(100) monoclinic As1 Cs1 F4 surface in #5, film 7.6 angstroms in thickness / r2SCAN-L (remark: doubtful: it includes the strain energy of another functional's geometry) / surface energy: 0.1 J/m2
(10-10) trigonal P2 Ti1 W1 surface in #164, film 11.0 angstroms in thickness / r2SCAN+SOC (remark: doubtful: it includes the strain energy of another functional's geometry) / surface energy: 1.6 J/m2
(100) tetragonal Al5 W2 surface in #127, film 4.6 angstroms in thickness / EAM (force field) / surface energy: 1.3 J/m2
Y3AgZn2 in P4/mmm, (101) surface, 13.4 Å film / DFT (LDA) (remark: doubtful: it includes the strain energy of another functional's geometry) / surface energy: 1.5 J/m2
(110) Z-phase NbCrN surface, film 8.5 angstroms in thickness / DFT-PBEsol / surface energy: 2.2 J/m2
(101) tetragonal Ba1 O5 Pd1 Tb2 surface in #127, film 4.3 angstroms in thickness / DFT-PBEsol / surface energy: 1.1 J/m2
(100) orthorhombic Ni5 V1 surface in #65, film 3.5 angstroms in thickness / DFT-r2SCAN / surface energy: 2.7 J/m2
(100) monoclinic Ag5 Pt7 surface in #10, film 17.8 angstroms in thickness / r2SCAN+SOC (remark: doubtful: it includes the strain energy of another functional's geometry) / surface energy: 1.7 J/m2
B2CS in I-42d, (110) surface, 7.3 Å film / DFT-HSE06 / surface energy: 1.8 J/m2
(010) monoclinic Ni3 Se4 Te2 surface in #12, film 7.3 angstroms in thickness / SevenNet-l3i5 (machine-learned potential) / surface energy: 0.5 J/m2
Rh4Cu in I4/m, (110) surface, 12.6 Å film / HISS (remark: doubtful: it includes the strain energy of another functional's geometry) / surface energy: 2.6 J/m2
(100) tetragonal Co3 Fe1 surface in #139, film 3.5 angstroms in thickness / MEAM (force field) / surface energy: 2.1 J/m2
(100) orthorhombic Ba1 Nb2 O6 surface in #55, film 9.1 angstroms in thickness / DFT-PBEsol / surface energy: 0.7 J/m2
(11-20) rhombohedral Cd1 S2 Se3 Zn4 surface in #160, film 7.9 angstroms in thickness / DFT (LDA) (remark: doubtful: it includes the strain energy of another functional's geometry) / surface energy: 0.5 J/m2
(110) tetragonal Fe5 Ni1 Pd2 Pt2 surface in #99, film 7.5 angstroms in thickness / HSE12 (remark: doubtful: it includes the strain energy of another functional's geometry) / surface energy: 1.7 J/m2
MnFe3Ni in I4mm, (100) surface, 9.7 Å film / DFT-PBEsol / surface energy: 2.8 J/m2
(001) monoclinic Ag8 Al3 surface in #12, film 10.1 angstroms in thickness / MS1 / surface energy: 1.2 J/m2
(10-10) hexagonal Ca3 Ga3 Ge2 Rh1 surface in #189, film 5.9 angstroms in thickness / DFT-r2SCAN / surface energy: 1.1 J/m2
TiMo3 in Fm-3m, (110) surface, 6.6 Å film / DFT-r2SCAN / surface energy: 2.8 J/m2
Nb4InB2P in P-6m2, (11-20) surface, 6.5 Å film / DFT-HSE06 (remark: doubtful: it includes the strain energy of another functional's geometry) / surface energy: 2.9 J/m2
Co5Ga4Al in P4/mmm, (101) surface, 5.6 Å film / DFT-PBEsol / surface energy: 2.6 J/m2
(010) monoclinic Hg1 I1 Sb1 Te1 surface in #8, film 6.4 angstroms in thickness / DFT-HSE06 / surface energy: 0.3 J/m2
(010) triclinic Au3 Ge2 surface in #2, film 5.3 angstroms in thickness / DFT (LDA) (remark: doubtful: it includes the strain energy of another functional's geometry) / surface energy: 1.0 J/m2
(10-10) rhombohedral Ga1 Mg2 surface in #155, film 9.2 angstroms in thickness / HSE12 (remark: doubtful: it includes the strain energy of another functional's geometry) / surface energy: 0.7 J/m2
(001) tetragonal Si1 Ta1 Zr1 surface in #139, film 7.3 angstroms in thickness / DFT (LDA) (remark: doubtful: it includes the strain energy of another functional's geometry) / surface energy: 2.0 J/m2
ReCr2O6 in P42/mnm, (001) surface, 9.0 Å film / r2SCAN+rVV10 (remark: doubtful: it includes the strain energy of another functional's geometry) / surface energy: 2.1 J/m2
(010) orthorhombic In1 Sr3 Zn1 surface in #63, film 10.8 angstroms in thickness / DFT-HSE06 (remark: doubtful: it includes the strain energy of another functional's geometry) / surface energy: 0.3 J/m2
(110) fluorite PaO2 surface, film 3.8 angstroms in thickness / PET-OMat-S (machine-learned potential) / surface energy: 0.9 J/m2
(100) tetragonal Ge1 Hf1 O4 surface in #113, film 4.6 angstroms in thickness / DFT-HSE06 / surface energy: 1.1 J/m2
(110) tetragonal Al4 Ni3 Rh1 surface in #123, film 8.2 angstroms in thickness / r2SCAN+rVV10 / surface energy: 2.0 J/m2
(100) orthorhombic Rh1 Sc1 Si3 surface in #65, film 5.9 angstroms in thickness / DFT-r2SCAN / surface energy: 1.6 J/m2
(10-10) trigonal C3 Hf2 Nb1 surface in #164, film 5.6 angstroms in thickness / vdW-DF3-opt2 (remark: doubtful: it includes the strain energy of another functional's geometry) / surface energy: 3.8 J/m2